DFT results

* Cd-substituted 3C-SiC (F-43m) at a doping level of 1.5×10²¹ atoms/cm³ (3.12% of Si lattice positions), neutral dopants in a periodic supercell, undoped r2SCAN lattice parameters, without SOC: r²SCAN (remark: not checked against measurements; the valence band edge is ill-defined) calculated centroid of the second-lowest minority-spin impurity band in the band gap, measured from the valence band maximum 0.71 eV, calculated minimum of the second-lowest minority-spin dopant-induced band in the gap relative to the valence band maximum 0.61 eV, calculated top of the second-lowest minority-spin impurity band in the gap above the valence band edge 0.81 eV, band filling of the second-lowest minority-channel impurity band inside the gap 4 %, cadmium fraction of the 2nd-lowest minority-spin impurity band in the gap 18 %, neighbor-atom character around Cd of the second-lowest in-gap impurity band in the minority-spin channel 38 %